DFT results

r²SCAN run on bixbyite In2O3 in Ia-3, P_O defect, charge +1 (remark: such values missed their lab check) finished: initial-state chemical shift of the oxygen 1s binding energy for one atom 3.8 Å from the centre of the defect, referenced to the perfect lattice = 0.86 eV, initial-state chemical shift of the oxygen 1s binding energy for one atom 4.4 Å from the centre of the defect, referenced to the perfect lattice = 0.57 eV